First-principles data

orthorhombic Bi$_2$OS$_2$ (Ibam, No. 72) | r2SCAN+D3(BJ) (remark: without LO-TO splitting) | highest zone-center phonon: 452 cm-1
Zr6PtBiSb (P-6) | PBEsol | volume: 21.7 Å³/atom
trigonal barium calcium copper phosphide BaCaCu$_2$P$_2$ (P-3m1, No. 164) | PET-OMat-S (machine-learned potential) | bulk modulus: 65 GPa
triclinic SnTiSiGeO$_7$ (P1, No. 1) | PBEsol | static dielectric constant: 21.6
orthorhombic Ta-Co-Rh compound Ta$_3$Co$_2$Rh$_3$ (Cmmm, No. 65) | r2SCAN | formation energy: -0.30 eV/atom
orthorhombic Ga$_3$AlSbAs$_3$ (Pmm2, No. 25) | GFN1-xTB (tight binding) | shear modulus (Hill average): 26.83 GPa | Young's modulus (Hill average): 69.84 GPa | Poisson's ratio (Hill average): 0.302 | Vickers hardness (empirical estimate): 4.051 GPa | longitudinal speed of sound in a polycrystal: 4.376 km/s | transverse speed of sound in a polycrystal: 2.332 km/s
trigonal titanium tungsten aluminum carbide TiW$_5$Al$_2$C$_4$ (P3m1, No. 156) | PBEsol | density of states within about 0.4 eV of the Fermi level: 0.590 states/eV per atom | shear modulus (Hill average): 113.8 GPa | Young's modulus (Hill average): 294.8 GPa | elastic constant C11: 384.6 GPa | elastic constant C12: 165.1 GPa | elastic constant C13: 169.4 GPa
triclinic cadmium zinc mercury selenide Cd$_4$ZnHgSe$_6$ (P1, No. 1) | PBEsol | bulk modulus: 54 GPa
Cs3KTe2 (P-4m2) | PET-OMAD-S (machine-learned potential) | lowest optical phonon at the zone centre (negative if imaginary): 35.68 cm⁻¹
hexagonal Na$_2$Ag$_2$SeTe (P-6m2, No. 187) | r2SCAN | formation energy: -0.65 eV/atom
cubic Hf-Nb-Cr compound HfNbCr$_4$ (F-43m, No. 216), -1.5% equibiaxial strain in (110) | r2SCAN | lowest optical phonon at the zone centre (negative if imaginary): 174.8 cm⁻¹
BaAgSi3 (I4mm) | PBEsol | volume: 20.2 Å³/atom